Compound  Space group  Case  Method  Remark  Result  experiment
Al2AsInP2 (11-20)  P3m1, No. 156  8.0 Å film  RPBE  doubtful: it includes the strain energy of another functional's geometry  γ_surf 0.56 J/m²  -
TiNbRu4Al2  R-3m  (11-20) surface, 10.7 Å film  DFT-r2SCAN  -  workfunction 4.57 eV  -
Ga4AlPN4  Imm2  -  DFT-PBE  -  mean nearest-neighbour (NN) distance of nitrogen for a coordination number of 4 1.993 Å  -
ordered Sn0.5Ge0.5S  Pmc2_1, No. 26  -  HSE06@PBE  -  calculated Eg (direct) 1.790 eV  -
Pb3STe2  I4/mmm  neutral Pb vacancy (next to 4 S and 2 Te), 30-atom cell  DFT-PBEsol  -  average outward displacement of the defect's nearest neighbors 0.179 Å; greatest distance moved by any host atom 0.292 Å  -
bcc Ta (110)  -  7.0 Å film  DFT-PBEsol  -  near-Fermi-level density of states (DOS, window half-width ≈ 0.2 eV) 1.361 states/eV per atom  -
TlAs  F-43m  (110) surface, 11.2 Å film  DFT-r2SCAN  doubtful: the gap is so narrow that the bands may be crossed or inverted  calculated band gap Eg 0.14 eV  -
ordered SnSe0.5Te0.5 (11-20)  R-3m, No. 166  6.5 Å film  DFT-HSE06  doubtful: the step to a band edge, which was taken from another method's bands, may not hold here  calculated band gap Eg 0.00 eV  -
ordered Mg0.25Cd0.75O  Pm-3m, No. 221  -  r2SCAN+rVV10  doubtful: it includes the strain energy of another functional's geometry  enthalpy of mixing ΔH_mix from the Fm-3m end members MgO and CdO 108.2 meV per atom  -
CrF2 (001)  P2_1/c, No. 14  11.8 Å film  RPBE  -  maximum spin magnetic moment on a single atom 3.580 μ_B  -
rocksalt CeS  -  -  MACE-MPA-0 (machine-learned potential)  -  heat of formation -2.04 eV atom⁻¹  formation enthalpy -456.7 kJ/mol (298 K)
PtZnO2  P4/nmm  sheet, 3 layers  rev-vdW-DF2  -  calculated Eg (direct) 0.844 eV  -
CNNbW  Pmm2, No. 25  Bi_W, 12.5% Bi  DFT-PBE  -  near-Fermi-level density of states (DOS, window half-width ≈ 0.4 eV) 0.202 states/eV per atom  -
ordered Hf0.5Ti0.5Si2 (110)  F222, No. 22  8.5 Å film  DFT-PBE  -  near-Fermi-level density of states (DOS, window half-width ≈ 0.2 eV) 0.586 states/eV per atom  -
HfZr2SSe5  Cm  -  PET-OMAD-S+D3(BJ) (machine-learned potential)  -  heat of formation -1.38 eV atom⁻¹  -
L10 HgPd (110)  -  10.6 Å film  PET-OMAD-S (machine-learned potential)  -  γ_surf 0.98 J/m²  -